Simulation summary

[r2SCAN meta-GGA] hexagonal boron oxyfluoride [P63]: theoretical density = 2.47 g/cm^3, ΔE vs. competing phases = 67 meV atom⁻¹, cohesion energy = 6.00 eV/atom
[optB86b-vdW] Li(NH3)Cl [P21]: theoretical density = 1.40 g/cm^3, ΔE vs. competing phases = -25 meV atom⁻¹
[r2SCAN meta-GGA] antiperovskite PtMn3N: theoretical density = 9.77 g/cm^3, ΔE vs. competing phases = -47 meV atom⁻¹, cohesion energy = 4.69 eV/atom, DOS at the Fermi level = 0.35 per eV per atom
[DFT (PBE)] Y(OH)3 [P63/m]: theoretical density = 3.74 g/cm^3, ΔE vs. competing phases = 23 meV atom⁻¹, cohesion energy = 4.85 eV/atom; vs observed: density = 3.81 g/cm³ (hexagonal)
[r2SCAN meta-GGA] rhombohedral ReCaO3 [R-3c]: theoretical density = 7.73 g/cm^3, cohesion energy = 5.92 eV/atom
[r2SCAN meta-GGA] SrPtP [P63/mmc]: theoretical density = 7.90 g/cm^3, ΔE vs. competing phases = 18 meV atom⁻¹, cohesion energy = 4.86 eV/atom, DOS at the Fermi level = 0.49 per eV per atom
[HSE06 hybrid DFT] tetragonal zinc arsenide [P-4m2]: theoretical density = 5.60 g/cm^3, ΔE vs. competing phases = 39 meV atom⁻¹; vs observed: Zn3As2 (phase not stated): density = 5.609 g/cm³ (300 K, X-ray)
[r2SCAN+U] orthorhombic ferric arsenate [Cmcm]: theoretical density = 4.62 g/cm^3; vs observed: FeAsO4 (monoclinic, P21/c): density = 4.32 g/cm³ (single crystal, specific gravity)
[r2SCAN meta-GGA] trigonal Ru2SrO6 [P-31m]: theoretical density = 5.17 g/cm^3, ΔE vs. competing phases = -58 meV atom⁻¹, cohesion energy = 5.16 eV/atom
[DFT (PBE)] AgCsF3 perovskite: theoretical density = 5.20 g/cm^3, ΔE vs. competing phases = -37 meV atom⁻¹, cohesion energy = 3.21 eV/atom, DOS at the Fermi level = 0.22 per eV per atom
[r2SCAN meta-GGA] tetragonal Zn4Ag2PdRh [P4/mmm]: theoretical density = 9.75 g/cm^3, ΔE vs. competing phases = 45 meV atom⁻¹, cohesion energy = 2.94 eV/atom, DOS at the Fermi level = 0.24 per eV per atom
[r2SCAN meta-GGA] tetragonal FeMn2AgTe4 [P-4m2]: theoretical density = 5.35 g/cm^3, cohesion energy = 3.15 eV/atom, DOS at the Fermi level = 0.388 per eV per atom
[r2SCAN+rVV10] RbFe2S3 [Cmcm]: theoretical density = 3.52 g/cm^3, ΔE vs. competing phases = -43 meV atom⁻¹, cohesion energy = 4.24 eV/atom
[DFT (PBE)] tetragonal TiMnO4 [I41md]: theoretical density = 4.60 g/cm^3, ΔE vs. competing phases = 41 meV atom⁻¹, cohesion energy = 5.94 eV/atom
[r2SCAN meta-GGA] hexagonal Rh3Cr [P63/mmc]: theoretical density = 11.09 g/cm^3, ΔE vs. competing phases = 25 meV atom⁻¹, cohesion energy = 5.08 eV/atom, DOS at the Fermi level = 1.02 per eV per atom
[r2SCAN+rVV10] Ba2Fe(CN)6 [P-3]: theoretical density = 3.62 g/cm^3, ΔE vs. competing phases = 95 meV atom⁻¹, cohesion energy = 6.09 eV/atom
[r2SCAN meta-GGA] monoclinic HfLu2CaO6 [Pc]: theoretical density = 8.56 g/cm^3, ΔE vs. competing phases = 46 meV atom⁻¹, cohesion energy = 7.13 eV/atom
[r2SCAN+rVV10] Cr2O3Cl3 [Cc]: theoretical density = 2.80 g/cm^3, ΔE vs. competing phases = 52 meV atom⁻¹, cohesion energy = 4.15 eV/atom
[r2SCAN meta-GGA] Pt2NiAl [Fm-3m]: theoretical density = 14.55 g/cm^3, cohesion energy = 5.53 eV/atom, DOS at the Fermi level = 0.73 per eV per atom
[r2SCAN+U] LiCoGeF8 [P-1]: theoretical density = 3.69 g/cm^3
[r2SCAN+rVV10] trigonal Ta5C3Sb [P-3m1]: theoretical density = 13.40 g/cm^3, ΔE vs. competing phases = 40 meV atom⁻¹, cohesion energy = 8.12 eV/atom, DOS at the Fermi level = 0.34 per eV per atom
[r2SCAN+U] orthorhombic MnNiKF6 [Imma]: theoretical density = 3.31 g/cm^3
[r2SCAN+U] triclinic FeCuF5 [P-1]: theoretical density = 3.94 g/cm^3, ΔE vs. competing phases = 25 meV atom⁻¹
[r2SCAN+D4] orthorhombic phosphorus trioxide [Cmcm]: theoretical density = 2.22 g/cm^3, ΔE vs. competing phases = 203 meV atom⁻¹; vs observed: P4O6 (monoclinic, P21/m): density = 2.135 g/cm³